Computed values

* rhombohedral scandium hafnium nitride Sc$_2$HfN (space group R-3m): r²SCAN formation energy -1.1 eV per atom
* orthorhombic aluminum boride Al$_3$B$_8$ (space group Immm): r²SCAN formation energy 0.0 eV per atom
* monoclinic cobalt nickel boride Co$_2$Ni$_4$B (space group P2$_1$/c): r²SCAN (remark: the magnetic order is undecided) net magnetic moment 0.7 μB per atom
* orthorhombic intermetallic ThCo$_2$Tl (space group Pmma): r²SCAN density 11.59 g/cm³, energy above competing phases 63 meV/atom, cohesive energy 4.44 eV/atom, states at Fermi level 0.67 per eV per atom
* stannite-type Cu$_2$CoGeS$_4$: r²SCAN bulk modulus 84 GPa
* cubic niobium vanadium oxide Nb$_{12}$VO$_{12}$ (space group Im-3m), double counting: following, bands: pbesol, kelvin: 600: PBEsol+DMFT at 600 K, paramagnetic paramagnet's gap by DMFT 0.0 eV, mass enhancement by DMFT 1.13, electronic heat capacity coefficient γ by DMFT, per formula unit 31.3 mJ/(mol K²), lasting local moment by DMFT 0.10 μB, instantaneous local moment by DMFT 1.66 μB
* tetragonal molybdenum cobalt zinc germanide Mo$_3$Co$_4$ZnGe$_4$ (space group I-42m), (213)-oriented surface, spin polarisation off: r2SCAN+rVV10 (remark: may be polar) surface energy 2.6 J/m²
* orthorhombic Cu$_2$O(NO$_3$)F (space group Fdd2): r2SCAN+rVV10 net magnetic moment 0.0 μB per atom
* Zr2TiN4 (space group R-3m): r²SCAN calculated band gap 0.1 eV
* LiBe4P3 (space group I-4m2): r²SCAN net magnetic moment 0.0 μB per atom
* SrCuAsF7 (space group P21/m): r²SCAN formation energy -2.7 eV per atom
* Ga6AlAs7 (space group R3m): HSE06, with r2SCAN's spin-orbit correction calculated band gap in the cell 1.36 eV